r2SCAN+rVV10 gives WBiSe2 [P-6m2] a density of 9.00 g/cm³, an energy above competing phases of 174 meV/atom, a cohesive energy of 4.37 eV/atom and a states at Fermi level of 0.22 per eV per atom.
r2SCAN gives AlLiSi3 [Pnma] a density of 2.11 g/cm³, an energy above competing phases of 114 meV/atom, a cohesive energy of 3.87 eV/atom and a states at Fermi level of 0.08 per eV per atom.